DFT results

- the reaction Ta(NH)F3* → TaF3* + NH* on N-terminated ε-TaN(10-11): rev-vdW-DF2 (remark: the saddle has no imaginary mode on a rigid slab) d(Ta–N) at the transition state for the bond being cleaved 2.99 Å, net Bader charge of the adsorbate at the transition state -0.96 e, E_ZPE(TS) − E_ZPE(IS) -0.05 eV
- ligand loss from Ta(N(CH₃)₂)5* to give Ta(N(CH₃)₂)4* and N(CH₃)₂* on silicon-terminated TaSi₂(101̄2): rev-vdW-DF2 d(Ta–N) at the transition state for the bond being cleaved 3.03 Å, magnitude of the TS imaginary frequency with the slab atoms held fixed 32 1/cm, net Bader charge of the adsorbate at the transition state -0.16 e, E_ZPE(TS) − E_ZPE(IS) 0.10 eV
- reaction Ta(N(CH3)2)5* + H* → Ta(N(CH3)2)4* + HN(CH3)2* on Al-terminated Al3Ta(110): rev-vdW-DF2 (remark: the saddle is only one stage's, and another may be higher; DFT didn't follow the whole path) d(Ta–N) at the transition state for the bond being cleaved 2.17 Å, transition-state N–H distance for the bond being formed 1.47 Å, magnitude of the TS imaginary frequency with the slab atoms held fixed 1148 1/cm, net Bader charge of the adsorbate at the transition state -0.14 e, E_ZPE(TS) − E_ZPE(IS) 0.02 eV